## PrCdAsO in P4/nmm, tetragonal
r²SCAN shifted to the HSE06 gap results
refractive index at long wavelengths: 3.07
electronic permittivity: 9.40
refractive index at 589 nm: 3.60
birefringence at long wavelengths: 0.097
birefringence at 589 nm: 0.269
onset of direct absorption at 1 per μm: 1.76 eV

## KBPO4F in Cc
r²SCAN shifted to the HSE06 gap results
refractive index at long wavelengths: 1.51
electronic permittivity: 2.27
refractive index at 589 nm: 1.51
birefringence at long wavelengths: 0.018
birefringence at 589 nm: 0.019
Abbe number: 100

## RbMnSbCl₆ in P312, trigonal
r²SCAN+U+rVV10 shifted to the HSE06 gap results
refractive index at long wavelengths: 1.85
electronic permittivity: 3.44
refractive index at 589 nm: 1.92
birefringence at long wavelengths: 0.043
birefringence at 589 nm: 0.052
Abbe number: 18

## MgGaCrS4 in Imma
r²SCAN shifted to the HSE06 gap results
refractive index at long wavelengths: 2.56
electronic permittivity: 6.57
refractive index at 589 nm: 2.76
birefringence at long wavelengths: 0.052
birefringence at 589 nm: 0.069
onset of direct absorption at 1 per μm: 2.83 eV

## C₁₃H₁₇BCl₂N₂ in Cc, monoclinic
r²SCAN+rVV10 shifted to the HSE06 gap results
refractive index at long wavelengths: 1.72
electronic permittivity: 2.96
refractive index at 589 nm: 1.75
birefringence at long wavelengths: 0.127
birefringence at 589 nm: 0.140
Abbe number: 30

## Sr₂ThH₈ in Immm, orthorhombic
r²SCAN shifted to the HSE06 gap results
refractive index at long wavelengths: 2.24
electronic permittivity: 5.01
refractive index at 589 nm: 2.37
birefringence at long wavelengths: 0.114
birefringence at 589 nm: 0.171
onset of direct absorption at 1 per μm: 3.28 eV

## Li₅SiN₃ in C2/c, monoclinic
r²SCAN shifted to the HSE06 gap results
refractive index at long wavelengths: 2.02
electronic permittivity: 4.07
refractive index at 589 nm: 2.07
birefringence at long wavelengths: 0.017
birefringence at 589 nm: 0.022
Abbe number: 27

## K₂Bi(CO₃)(PO₄) in P2₁/m, monoclinic
r²SCAN shifted to the HSE06 gap with spin–orbit coupling results
refractive index at long wavelengths: 1.68
electronic permittivity: 2.81
refractive index at 589 nm: 1.71
birefringence at long wavelengths: 0.047
birefringence at 589 nm: 0.055
Abbe number: 27

## Ca₈Bi₄H₂O in I4/mmm, tetragonal
r²SCAN+rVV10 shifted to the HSE06 gap results
refractive index at long wavelengths: 2.96
electronic permittivity: 8.75
refractive index at 589 nm: 3.63
birefringence at long wavelengths: 0.063
birefringence at 589 nm: 0.177
onset of direct absorption at 1 per μm: 1.78 eV

## BiN₃S₄Cl₄ in P-1, triclinic
r²SCAN+rVV10 shifted to the HSE06 gap results
refractive index at long wavelengths: 2.12
electronic permittivity: 4.49
refractive index at 589 nm: 2.24
birefringence at long wavelengths: 0.466
birefringence at 589 nm: 0.582
Abbe number: 11

## CsCeCo₂F₈ in R-3, rhombohedral
r²SCAN+U shifted to the HSE06 gap results
refractive index at long wavelengths: 1.49
electronic permittivity: 2.21
refractive index at 589 nm: 1.50
birefringence at long wavelengths: 0.002
birefringence at 589 nm: 0.004
Abbe number: 69

## SrCaMn2O6 in I-42m
r²SCAN+U shifted to the HSE06 gap results
refractive index at long wavelengths: 2.61
electronic permittivity: 6.80
refractive index at 589 nm: 3.00
birefringence at long wavelengths: 0.025
birefringence at 589 nm: 0.067
onset of direct absorption at 1 per μm: 2.49 eV

## BaSr₄U₃O₁₄ in Cmce, orthorhombic
r²SCAN shifted to the HSE06 gap results
refractive index at long wavelengths: 1.95
electronic permittivity: 3.80
refractive index at 589 nm: 1.99
birefringence at long wavelengths: 0.025
birefringence at 589 nm: 0.022
Abbe number: 31

## C₁₀H₂₂Cl₂CuN₂O₈S₂ in P-1, triclinic
r²SCAN+rVV10 shifted to the HSE06 gap results
refractive index at long wavelengths: 1.70
electronic permittivity: 2.87
refractive index at 589 nm: 1.72
birefringence at long wavelengths: 0.085
birefringence at 589 nm: 0.104
Abbe number: 33

## C₁₀H₉BrO₃ in P2₁, monoclinic
r²SCAN+rVV10 shifted to the HSE06 gap results
refractive index at long wavelengths: 1.72
electronic permittivity: 2.97
refractive index at 589 nm: 1.76
birefringence at long wavelengths: 0.066
birefringence at 589 nm: 0.074
Abbe number: 27

## TlSnF₇ in P2₁/c, monoclinic
r²SCAN shifted to the HSE06 gap results
refractive index at long wavelengths: 1.57
electronic permittivity: 2.47
refractive index at 589 nm: 1.59
birefringence at long wavelengths: 0.015
birefringence at 589 nm: 0.016
Abbe number: 37

## Ca₃EuI₈ in R-3m, rhombohedral
r²SCAN+rVV10 shifted to the HSE06 gap results
refractive index at long wavelengths: 1.84
electronic permittivity: 3.39
refractive index at 589 nm: 1.88
birefringence at long wavelengths: 0.024
birefringence at 589 nm: 0.030
Abbe number: 28

## Tl₃PaV₂S₆ in C2/m, monoclinic
r²SCAN shifted to the HSE06 gap results
refractive index at long wavelengths: 3.03
electronic permittivity: 9.16
refractive index at 589 nm: 3.34
birefringence at long wavelengths: 0.037
birefringence at 589 nm: 0.440
onset of direct absorption at 1 per μm: 1.29 eV

## Y2MgTe4 in Fd-3m
r²SCAN shifted to the HSE06 gap with spin–orbit coupling results
refractive index at long wavelengths: 2.64
electronic permittivity: 6.98
refractive index at 589 nm: 3.06
onset of direct absorption at 1 per μm: 2.14 eV
calculated onset above band gap: 1.12 eV
onset of direct absorption at 10 per μm: 2.60 eV

## Rb6AlAs3 in P21/m
r²SCAN+rVV10 shifted to the HSE06 gap results
refractive index at long wavelengths: 2.49
electronic permittivity: 6.21
refractive index at 589 nm: 3.00
birefringence at long wavelengths: 0.323
birefringence at 589 nm: 0.502
onset of direct absorption at 1 per μm: 1.40 eV

## LaAg₂BiO₂Se₂ in P4mm, tetragonal
r²SCAN shifted to the HSE06 gap results
refractive index at long wavelengths: 2.90
electronic permittivity: 8.41
refractive index at 589 nm: 3.14
birefringence at long wavelengths: 0.081
birefringence at 589 nm: 0.106
onset of direct absorption at 1 per μm: 1.30 eV

## ordered Cd₀.₂Zn₀.₈Te₀.₈Se₀.₂ in Imm2, orthorhombic
r²SCAN+rVV10 shifted to the HSE06 gap results
refractive index at long wavelengths: 2.68
electronic permittivity: 7.21
refractive index at 589 nm: 3.03
birefringence at long wavelengths: 0.012
birefringence at 589 nm: 0.031
onset of direct absorption at 1 per μm: 2.11 eV

## Li₂GeSeS₂ in Cmc2₁, orthorhombic
r²SCAN shifted to the HSE06 gap results
refractive index at long wavelengths: 2.19
electronic permittivity: 4.78
refractive index at 589 nm: 2.29
birefringence at long wavelengths: 0.075
birefringence at 589 nm: 0.109
Abbe number: 15

## SrCu₂O₃ in Cmmm, orthorhombic
r²SCAN shifted to the HSE06 gap results
refractive index at long wavelengths: 2.32
electronic permittivity: 5.37
refractive index at 589 nm: 2.50
birefringence at long wavelengths: 0.954
birefringence at 589 nm: 1.260
onset of direct absorption at 1 per μm: 3.53 eV

## pyrochlore Lu₂Mn₂O₇
r²SCAN+U shifted to the HSE06 gap results
refractive index at long wavelengths: 2.44
electronic permittivity: 5.94
refractive index at 589 nm: 2.61
onset of direct absorption at 1 per μm: 2.87 eV
calculated onset above band gap: 0.14 eV
onset of direct absorption at 10 per μm: 3.27 eV

## Sr₃YIrO₆ in R-3c, rhombohedral
r²SCAN shifted to the HSE06 gap results
refractive index at long wavelengths: 2.07
electronic permittivity: 4.28
refractive index at 589 nm: 2.13
birefringence at long wavelengths: 0.134
birefringence at 589 nm: 0.155
Abbe number: 26

## beta-VO(SO₄) in Pnma, orthorhombic
r²SCAN+U shifted to the HSE06 gap results
refractive index at long wavelengths: 1.85
electronic permittivity: 3.42
refractive index at 589 nm: 1.89
birefringence at long wavelengths: 0.275
birefringence at 589 nm: 0.302
Abbe number: 32
experiment: VO(SO4) (phase not stated): refractive index = 1.731 (at 589 nm, least principal value)

## SrY₂S₄ in Pnma, orthorhombic
r²SCAN shifted to the HSE06 gap results
refractive index at long wavelengths: 2.32
electronic permittivity: 5.38
refractive index at 589 nm: 2.44
birefringence at long wavelengths: 0.047
birefringence at 589 nm: 0.057
Abbe number: 15

## Sr₂AgNpO₆ in C2/m, monoclinic
r²SCAN shifted to the HSE06 gap results
refractive index at long wavelengths: 2.26
electronic permittivity: 5.11
refractive index at 589 nm: 2.47
birefringence at long wavelengths: 0.295
birefringence at 589 nm: 0.500
onset of direct absorption at 1 per μm: 2.52 eV

## Tl2CaCl3F in Immm
r²SCAN+rVV10 shifted to the HSE06 gap results
refractive index at long wavelengths: 1.90
electronic permittivity: 3.62
refractive index at 589 nm: 1.96
birefringence at long wavelengths: 0.024
birefringence at 589 nm: 0.019
Abbe number: 23

## LiAgTcCl₆ in P-31c, trigonal
r²SCAN shifted to the HSE06 gap results
refractive index at long wavelengths: 2.12
electronic permittivity: 4.50
refractive index at 589 nm: 2.28
birefringence at long wavelengths: 0.022
birefringence at 589 nm: 0.041
onset of direct absorption at 1 per μm: 2.74 eV

## SrPb₂SnCl₈ in Pmmm, orthorhombic
r²SCAN shifted to the HSE06 gap with spin–orbit coupling results
refractive index at long wavelengths: 2.06
electronic permittivity: 4.22
refractive index at 589 nm: 2.13
birefringence at long wavelengths: 0.005
birefringence at 589 nm: 0.006
Abbe number: 19